DFT results

Formula	Space group	Theory	Result
Au2ZnSnS4	I-42m	PET-MAD-S 1.6 (machine-learned potential)	lowest zone-centre optic mode frequency (negative when imaginary) -55.04 cm⁻¹
mercuric tungstate	I4$_1$/a, tetragonal	GGA-PBEsol	lowest zone-centre optic mode frequency (negative when imaginary) 59.16 cm⁻¹
Sn$_3$NiRu$_2$	Cmmm, orthorhombic	GGA-PBEsol	lowest zone-centre optic mode frequency (negative when imaginary) -67.97 cm⁻¹
Sc$_4$Ca$_2$BaO$_9$	R$\bar{3}$m, rhombohedral	GGA-PBEsol	lowest zone-centre optic mode frequency (negative when imaginary) -219.0 cm⁻¹; average electronic part of the relative permittivity 4.476; orientationally averaged refractive index in the long-wavelength limit 2.115; n$_e$ − n$_o$ 0.075
Al$_6$In$_4$TiHf	I$\bar{4}$2m, tetragonal	PET-MAD-S 1.6 (machine-learned potential)	lowest zone-centre optic mode frequency (negative when imaginary) 78.19 cm⁻¹
FeMoS4Cl	P4/nmm	r2SCAN+rVV10	lowest zone-centre optic mode frequency (negative when imaginary) -114.8 cm⁻¹
LiC$_2$Se$_2$	C2/m, monoclinic	GGA-PBEsol	lowest zone-centre optic mode frequency (negative when imaginary) 27.10 cm⁻¹
SnTa$_2$O$_6$	C2/m, monoclinic	GGA-PBEsol	lowest zone-centre optic mode frequency (negative when imaginary) -72.93 cm⁻¹
Al$_4$PtRu$_3$	Pmmm, orthorhombic	SevenNet-0 (machine-learned potential)	lowest zone-centre optic mode frequency (negative when imaginary) 65.89 cm⁻¹
TiRb$_2$Br$_5$	P4/mmm, tetragonal	SevenNet-l3i5 (machine-learned potential)	lowest zone-centre optic mode frequency (negative when imaginary) 19.38 cm⁻¹
AlMn$_4$Hf$_3$	R$\bar{3}$m, rhombohedral	PET-OMat-S (machine-learned potential)	lowest zone-centre optic mode frequency (negative when imaginary) 101.3 cm⁻¹
Zn$_3$MgS$_4$	P3m1, trigonal	GGA-PBEsol	lowest zone-centre optic mode frequency (negative when imaginary) 48.80 cm⁻¹; average electronic part of the relative permittivity 5.518; orientationally averaged refractive index in the long-wavelength limit 2.349; n$_e$ − n$_o$ -0.019